Calculations on tetragonal BaAg2PtAu (I4mm) with GGA-PBEsol yield a ρλ figure of merit for basal-plane transport of 23.48 10⁻¹⁶ Ω m², a product of resistivity and electron mean free path along the c direction of 13.24 10⁻¹⁶ Ω m², a Poisson's ratio (Voigt–Reuss–Hill average) of 0.369, a polycrystalline longitudinal sound velocity of 3.182 km s⁻¹, a polycrystalline shear wave velocity of 1.450 km s⁻¹ and a Debye temperature from elastic wave velocities of 172.8 K. With r²SCAN, we obtain for tetragonal CaYZn (I4mm) a ρλ figure of merit for basal-plane transport of 20.87 10⁻¹⁶ Ω m² and a product of resistivity and electron mean free path along the c direction of 17.46 10⁻¹⁶ Ω m². Calculations on tetragonal Hf4PtCu (P4/mmm) with GGA-PBEsol yield a ρλ figure of merit for basal-plane transport of 13.64 10⁻¹⁶ Ω m², a product of resistivity and electron mean free path along the c direction of 34.31 10⁻¹⁶ Ω m², a Poisson's ratio (Voigt–Reuss–Hill average) of 0.324, a polycrystalline longitudinal sound velocity of 3.922 km s⁻¹, a polycrystalline shear wave velocity of 2.002 km s⁻¹ and a Debye temperature from elastic wave velocities of 252.4 K. Calculations on tetragonal Ti4ZrRh (P4/mmm) with GGA-PBEsol yield a ρλ figure of merit for basal-plane transport of 8.046 10⁻¹⁶ Ω m², a Poisson's ratio (Voigt–Reuss–Hill average) of 0.318, a polycrystalline longitudinal sound velocity of 5.654 km s⁻¹, a polycrystalline shear wave velocity of 2.921 km s⁻¹ and a Debye temperature from elastic wave velocities of 380.6 K. With r²SCAN, we obtain for CuAg (P-6m2) a ρλ figure of merit for basal-plane transport of 7.625 10⁻¹⁶ Ω m² and a product of resistivity and electron mean free path along the c direction of 8.481 10⁻¹⁶ Ω m². Calculations on B2 RuAl (uniaxial [001] strain of -3.6%, laterally clamped) with r2SCAN+SOC yield a ρλ figure of merit for basal-plane transport of 5.812 10⁻¹⁶ Ω m², a product of resistivity and electron mean free path along the c direction of 5.168 10⁻¹⁶ Ω m², an E_strained − E_unstrained of 20.55 meV/atom and an applied uniaxial stress (σ > 0 for tension) of -14.37 GPa. Calculations on tetragonal MgLu2Zn (P4/mmm) (using the MgLa2Zn cell parameters) with GGA-PBEsol yield a ρλ figure of merit for basal-plane transport of 13.83 10⁻¹⁶ Ω m² and a product of resistivity and electron mean free path along the c direction of 14.78 10⁻¹⁶ Ω m². Calculations on tetragonal Sc2ZrGa (P4/mmm) with GGA-PBEsol yield a ρλ figure of merit for basal-plane transport of 10.41 10⁻¹⁶ Ω m², a product of resistivity and electron mean free path along the c direction of 18.02 10⁻¹⁶ Ω m², a Poisson's ratio (Voigt–Reuss–Hill average) of 0.256, a polycrystalline longitudinal sound velocity of 5.282 km s⁻¹, a polycrystalline shear wave velocity of 3.024 km s⁻¹ and a Debye temperature from elastic wave velocities of 365.4 K. Calculations on hexagonal La2PdAgGe2 (P-6m2) with GGA-PBEsol yield a ρλ figure of merit for basal-plane transport of 18.37 10⁻¹⁶ Ω m², a product of resistivity and electron mean free path along the c direction of 86.70 10⁻¹⁶ Ω m², a Poisson's ratio (Voigt–Reuss–Hill average) of 0.337, a polycrystalline longitudinal sound velocity of 4.014 km s⁻¹, a polycrystalline shear wave velocity of 1.990 km s⁻¹ and a Debye temperature from elastic wave velocities of 234.3 K. Calculations on rock-salt ZrN (+2.4% uniaxial deformation along [001]) with r2SCAN-L yield a ρλ figure of merit for basal-plane transport of 6.647 10⁻¹⁶ Ω m², a product of resistivity and electron mean free path along the c direction of 7.026 10⁻¹⁶ Ω m², an E_strained − E_unstrained of 9.316 meV/atom and an applied uniaxial stress (σ > 0 for tension) of 10.25 GPa. With OFR2, we obtain for fcc Ca (+3% uniaxial deformation along [111]) a ρλ figure of merit for basal-plane transport of 11.67 10⁻¹⁶ Ω m², a product of resistivity and electron mean free path along the c direction of 13.39 10⁻¹⁶ Ω m², an E_strained − E_unstrained of 1.998 meV/atom and an applied uniaxial stress (σ > 0 for tension) of 1.179 GPa. Calculations on Ti2Pt (I4/mmm) with DFT-LDA yield a ρλ figure of merit for basal-plane transport of 9.307 10⁻¹⁶ Ω m² and a product of resistivity and electron mean free path along the c direction of 13.90 10⁻¹⁶ Ω m². With r²SCAN, we obtain for Ba (Im-3m) (-1.5% biaxial strain in the (001) plane) a ρλ figure of merit for basal-plane transport of 25.47 10⁻¹⁶ Ω m², a product of resistivity and electron mean free path along the c direction of 23.80 10⁻¹⁶ Ω m², an E_strained − E_unstrained of 1.286 meV/atom and a direction-averaged in-plane stress σ_ip (positive for tension) of -0.195 GPa. Calculations on hexagonal BaPdSb (P-6m2) (using the BaPdAs cell parameters) with r²SCAN yield a ρλ figure of merit for basal-plane transport of 12.78 10⁻¹⁶ Ω m² and a product of resistivity and electron mean free path along the c direction of 90.71 10⁻¹⁶ Ω m². With GGA-PBEsol, we obtain for tetragonal MgRuAs (P4/nmm) a ρλ figure of merit for basal-plane transport of 10.49 10⁻¹⁶ Ω m², a product of resistivity and electron mean free path along the c direction of 28.53 10⁻¹⁶ Ω m², a Poisson's ratio (Voigt–Reuss–Hill average) of 0.330, a polycrystalline longitudinal sound velocity of 5.022 km s⁻¹, a polycrystalline shear wave velocity of 2.531 km s⁻¹ and a Debye temperature from elastic wave velocities of 329.3 K. With r²SCAN, we obtain for tetragonal ScRhPtSn (I-4m2) a ρλ figure of merit for basal-plane transport of 45.76 10⁻¹⁶ Ω m² and a product of resistivity and electron mean free path along the c direction of 18.95 10⁻¹⁶ Ω m².